According to r²SCAN, the (21-31) surface plane of Cd<sub>6</sub>Ag<sub>8</sub>Pt<sub>3</sub>Ba<sub>2</sub> (space group R-3m, no. 166) has a surface energy σ of 0.84 J/m^2. According to r²SCAN+rVV10, the (100) surface of ScAlSe3 (space group Pnma) has a surface energy σ of 0.11 J/m^2. According to r²SCAN, the (010) surface plane of Co<sub>2</sub>SiP (space group P2<sub>1</sub>/c, no. 14) (NSP calculation) (remark: perhaps lowered by a distortion) has a surface energy σ of 1.92 J/m^2. At the r²SCAN level, the (1-12) surface plane of Ta<sub>4</sub>Mg<sub>5</sub>O<sub>15</sub> (space group P1, no. 1) shows a surface energy σ of 1.35 J/m^2. According to r²SCAN, the (010) surface of Ca5Tb4Ge10 (space group Cmmm) has a surface energy σ of 0.53 J/m^2. At the r²SCAN level, the (110) surface plane of Ga<sub>2</sub>BeGeN<sub>4</sub> (space group Pmn2<sub>1</sub>, no. 31) shows a surface energy σ of 1.75 J/m^2. At the r²SCAN level, the (01-12) surface plane of Zr<sub>5</sub>Hf<sub>3</sub>N<sub>8</sub> (space group R-3m, no. 166) shows a surface energy σ of 1.62 J/m^2. At the r²SCAN level, the (013) surface plane of NiBe<sub>11</sub>Se<sub>12</sub> (space group Fdd2, no. 43) shows a surface energy σ of 0.30 J/m^2.